According to r2SCAN+rVV10, Tl8USe6 (space group R-3) has an average net Bader charge per Tl atom of 0.46 e, an average net Bader charge per U atom of 1.95 e and an average net Bader charge per Se atom of -0.94 e.

At the r2SCAN meta-GGA level, RhAu7 (space group Fm-3m) shows an average net Bader charge per Rh atom of 0.10 e and an average net Bader charge per Au atom of -0.01 e.

At the r2SCAN meta-GGA level, ordered PtSe0.25S0.75 (space group #115) shows an average net Bader charge per Pt atom of 0.25 e, an average net Bader charge per Se atom of -0.06 e and an average net Bader charge per S atom of -0.31 e.

At the r2SCAN meta-GGA level, Li13P4N10Br3 (space group #225) shows an average net Bader charge per Li atom of 0.89 e, an average net Bader charge per P atom of 3.51 e, an average net Bader charge per N atom of -2.29 e and an average net Bader charge per Br atom of -0.92 e.

According to r2SCAN meta-GGA, LaY5P6 (space group #12) has an average net Bader charge per La atom of 1.69 e, an average net Bader charge per Y atom of 1.87 e and an average net Bader charge per P atom of -1.84 e.

At the r2SCAN+rVV10 level, BiPoI (space group #156) shows an average net Bader charge per Bi atom of 0.74 e, an average net Bader charge per Po atom of -0.25 e and an average net Bader charge per I atom of -0.50 e.

At the r2SCAN+U level, Na2LiUBr6 (space group #14) shows an average net Bader charge per Na atom of 0.89 e, an average net Bader charge per Li atom of 0.92 e, an average net Bader charge per U atom of 2.02 e and an average net Bader charge per Br atom of -0.79 e.

At the r2SCAN+U level, Na4Fe3AlO8 (space group #1) shows an average net Bader charge per Na atom of 0.87 e, an average net Bader charge per Fe atom of 1.79 e, an average net Bader charge per Al atom of 2.55 e and an average net Bader charge per O atom of -1.43 e.

According to r2SCAN meta-GGA, Hf2Be17 (space group #194) has an average net Bader charge per Hf atom of 1.37 e.

According to r2SCAN+rVV10, C7H5NO4 (space group P-1) has an average net Bader charge per C atom of 0.28 e, an average net Bader charge per H atom of 0.22 e, an average net Bader charge per O atom of -0.86 e and an average net Bader charge per N atom of 0.40 e.

At the r2SCAN meta-GGA level, BaZr(PO4)2 (space group #147) shows an average net Bader charge per Ba atom of 1.72 e, an average net Bader charge per Zr atom of 2.81 e, an average net Bader charge per P atom of 3.89 e and an average net Bader charge per O atom of -1.54 e.

At the r2SCAN meta-GGA level, LiCa2AtO6 (space group #148) shows an average net Bader charge per Li atom of 0.92 e, an average net Bader charge per Ca atom of 1.63 e, an average net Bader charge per At atom of 3.31 e and an average net Bader charge per O atom of -1.25 e.

At the r2SCAN+rVV10 level, GeSbTe (space group #52) shows an average net Bader charge per Ge atom of 0.18 e, an average net Bader charge per Sb atom of 0.09 e and an average net Bader charge per Te atom of -0.27 e.

According to r2SCAN meta-GGA, BaAg6P2 (space group P4/mmm) has an average net Bader charge per Ba atom of 1.39 e, an average net Bader charge per Ag atom of 0.03 e and an average net Bader charge per P atom of -0.78 e.

According to r2SCAN+rVV10, SrPt3Bi3 (space group #176) has an average net Bader charge per Sr atom of 1.44 e, an average net Bader charge per Pt atom of -0.93 e and an average net Bader charge per Bi atom of 0.45 e.

According to r2SCAN meta-GGA, CuAg5Zn2 (space group #38) has an average net Bader charge per Cu atom of 0.04 e, an average net Bader charge per Ag atom of -0.14 e and an average net Bader charge per Zn atom of 0.33 e.

At the r2SCAN meta-GGA level, Sc2FeAgC (space group #123) shows an average net Bader charge per Sc atom of 1.63 e, an average net Bader charge per Fe atom of 0.07 e, an average net Bader charge per Ag atom of -1.42 e and an average net Bader charge per C atom of -1.91 e.

According to r2SCAN+rVV10, MnSn3Te4 (space group #65) has an average net Bader charge per Mn atom of 0.99 e, an average net Bader charge per Sn atom of 0.70 e and an average net Bader charge per Te atom of -0.77 e.

According to r2SCAN meta-GGA, Sc4CSe2S (space group #10) has an average net Bader charge per Sc atom of 1.67 e, an average net Bader charge per C atom of -2.31 e, an average net Bader charge per Se atom of -1.40 e and an average net Bader charge per S atom of -1.59 e.

At the r2SCAN+rVV10 level, BiICl2 (space group C2/m) shows an average net Bader charge per Bi atom of 1.56 e, an average net Bader charge per I atom of -0.36 e and an average net Bader charge per Cl atom of -0.60 e.

At the r2SCAN meta-GGA level, SrYIn (space group Pnma) shows an average net Bader charge per Sr atom of 1.27 e, an average net Bader charge per Y atom of 1.35 e and an average net Bader charge per In atom of -2.62 e.

At the r2SCAN+U level, CuMnSbO6 (space group P42nm) shows an average net Bader charge per Cu atom of 1.53 e, an average net Bader charge per Mn atom of 2.07 e, an average net Bader charge per Sb atom of 3.10 e and an average net Bader charge per O atom of -1.12 e.

According to r2SCAN+rVV10, AmBrCl (space group #62) has an average net Bader charge per Am atom of 1.53 e, an average net Bader charge per Br atom of -0.75 e and an average net Bader charge per Cl atom of -0.78 e.

According to r2SCAN meta-GGA, BaMgAgGe2 (space group #119) has an average net Bader charge per Ba atom of 1.24 e, an average net Bader charge per Mg atom of 1.51 e, an average net Bader charge per Ag atom of -0.44 e and an average net Bader charge per Ge atom of -1.16 e.

According to r2SCAN+rVV10, CsRaTaS4 (space group #11) has an average net Bader charge per Cs atom of 0.84 e, an average net Bader charge per Ra atom of 1.54 e, an average net Bader charge per Ta atom of 2.03 e and an average net Bader charge per S atom of -1.10 e.

According to r2SCAN+rVV10, Ba2AlTiTe5 (space group #36) has an average net Bader charge per Ba atom of 1.40 e, an average net Bader charge per Al atom of 1.98 e, an average net Bader charge per Ti atom of 1.46 e and an average net Bader charge per Te atom of -1.25 e.

At the r2SCAN meta-GGA level, Na3TeO3F3 (space group #146) shows an average net Bader charge per Na atom of 0.90 e, an average net Bader charge per Te atom of 3.44 e, an average net Bader charge per O atom of -1.27 e and an average net Bader charge per F atom of -0.77 e.

At the r2SCAN meta-GGA level, TaNbInC (space group P-3m1) shows an average net Bader charge per Ta atom of 1.26 e, an average net Bader charge per Nb atom of 1.21 e, an average net Bader charge per In atom of -0.51 e and an average net Bader charge per C atom of -1.96 e.

At the r2SCAN meta-GGA level, ordered Hf0.5Ti0.5RhSb (space group #6) shows an average net Bader charge per Hf atom of 1.71 e, an average net Bader charge per Ti atom of 1.47 e, an average net Bader charge per Rh atom of -1.36 e and an average net Bader charge per Sb atom of -0.24 e.

At the r2SCAN meta-GGA level, Sc4RhPt5 (space group #12) shows an average net Bader charge per Sc atom of 1.66 e, an average net Bader charge per Rh atom of -0.78 e and an average net Bader charge per Pt atom of -1.17 e.

At the r2SCAN+rVV10 level, spinel Y2CdSe4 (space group #227) shows an average net Bader charge per Y atom of 1.98 e, an average net Bader charge per Cd atom of 0.90 e and an average net Bader charge per Se atom of -1.21 e.

At the r2SCAN meta-GGA level, Ti2Co4GaGe (space group #166) shows an average net Bader charge per Ti atom of 1.37 e, an average net Bader charge per Co atom of -0.58 e, an average net Bader charge per Ga atom of -0.05 e and an average net Bader charge per Ge atom of -0.37 e.